Computed values

compound & system & method & remark & solute segregation energy, referenced to a substitutional site in bulk TiSi$_2$ (negative values favour segregation) [eV] \\
\hline
C54 TiSi$_2$(001)/3C-SiC(111) (Si-terminated) coincidence interface with Mo at a substitutional Ti site & substituting for Ti 0.8 Å from the interface plane, one solute atom per 0.59 nm², matched at 3:7 surface cells, rotated by 10.7°, SiC strained by 1.6% and 1%, with a the shortest axis and c the longest & r2SCAN & not checked against measurements; an idealized interface, with no sites tried inside the SiC & 0.75 \\